Simulation summary

GaS (gallium(II) sulfide) in R-3m, two-dimensional crystal, 3-layer-thick film / LDA / E_vac − E_CBM: 4.19 eV
ordered MoS1.5Se0.5 in Pm, two-dimensional crystal, 2-layer-thick film / r2SCAN+D3(BJ) (remark: doubtful) / E_vac − E_CBM: 4.04 eV
InSb (indium antimonide) in Pa-3, (001) facet, 4.0 Å thick film / GGA-PBE / E_vac − E_CBM: 3.71 eV [expt.: InSb (F-43m): electron affinity 4.59 eV (300 K)]
1T-SnSSe, two-dimensional crystal, 1-layer / LDA (remark: doubtful) / E_vac − E_CBM: 5.67 eV